Computed values

HBr(ads) → Br(ads) + H(ads) on Mo(110) with 6.2 Br atoms per nm² preadsorbed, A = 1.12 nm²
functional: harmonic transition-state theory on r2SCAN+rVV10//rev-vdW-DF2
remark: the same calculation in rev-vdW-DF2 missed its lab check on clean surfaces' barriers; any barrier to entering the layer is left out; the saddle is mainly another motion than the bond's breaking
base-10 logarithm of the reaction probability per incident gas molecule at 300 °C, if not blocked by the layer: 0.0

reaction Ru(EtCp)(dmpd)* → Ru(EtCp)* + dmpd* on Ru(0001) precovered with 0.6 (EtCp) per nm², 1.59 nm² cell, dmpd: 2,4-dimethylpentadienyl
functional: harmonic transition-state theory on optB88-vdW//rev-vdW-DF2
remark: the same calculation in rev-vdW-DF2 missed its lab check on clean surfaces' barriers; any barrier to entering the layer is left out; only an estimate, as no saddle converged; may be too fast, as any rise to the separated fragments isn't counted
base-10 logarithm of the reaction probability per incident gas molecule at 300 °C, if not blocked by the layer: 0.0